Computed values

Q: What does r2SCAN molecular dynamics give for the recoil ejection of N from the surface of initially clean Cu(110) surface with N at a coverage of 11.2 × 10¹⁴ cm⁻² (kick along the outward normal to the N atom, which has 4 N-Cu bonds to the surface and is outermost, 0.72 nm² cell at 0 K, one trajectory after a recoil of 6.331 eV)?
A: The N height change z(82.36 fs) − z(0) is 3.54 angstrom.

Task: estimate the r2SCAN molecular dynamics result for the recoil ejection of N from the surface of initially clean Mo(110) surface with N at a coverage of 7.2 × 10¹⁴ cm⁻² (kick along the outward normal to the N atom, which has 3 N-Mo bonds to the surface and is outermost, 0.84 nm² cell at 0 K, one trajectory after a recoil of 6.784 eV).
Answer: N height change z(5.86 fs) − z(0) 0.53 angstrom, N height change z(13.96 fs) − z(0) 1.05 angstrom, N height change z(27.21 fs) − z(0) 1.57 angstrom, N height change z(44.06 fs) − z(0) 2.01 angstrom and N height change z(69.32 fs) − z(0) 2.53 angstrom